When the reaction O-H* + RuO4 → O-RuO3(OH)* at a full inhibitor layer of methanesulfonic acid (bound by MeSO3H + OH* → CH3SO3* + H2O; 3.4 per nm²) on amorphous SiO2 film surface with an areal OH density of 4.1/nm² (1.45 nm² surface unit cell) is calculated with r2SCAN+rVV10 (remark: not checked against measurements; one patch of a glass that a learned potential made; the slab has a lower form), the TS energy relative to separated reactants is 1.43 eV, the reaction barrier from the adsorbed state is 1.99 eV, the shift of the transition-state energy by the inhibitor, inhibited less uninhibited surface, each at its best site is 0.80 eV and the final-state energy with products adsorbed, relative to reactants at infinite separation is 1.32 eV.